Computed values

monoclinic LiSbS₂ (No. 12) was studied in r2SCAN+D4, where its bulk modulus B equals 35 GPa.

Within r2SCAN meta-GGA, monoclinic InSiO₆As (No. 5) is found to have a bulk modulus B of 80 GPa.

Ba2Y2Sc6In4O3 (I4/mmm) was studied in r2SCAN meta-GGA, where its bulk modulus B equals 51 GPa.

Within r2SCAN meta-GGA, hexagonal Ga₃ZnNb₅ (No. 193) is found to have a bulk modulus B of 171 GPa.

tetragonal ThSiS₄ (No. 122) was studied in GGA-PBEsol, where its bulk modulus B equals 54 GPa.

Within r2SCAN meta-GGA, trigonal Ta₂MgSrBa₂O₉ (No. 164) is found to have a bulk modulus B of 149 GPa.

Within r2SCAN meta-GGA, orthorhombic W₂CrN₃ (No. 63) is found to have a bulk modulus B of 301 GPa.

Within r2SCAN meta-GGA, Cu4Ga3IrTe8 (P-4) is found to have a bulk modulus B of 58 GPa.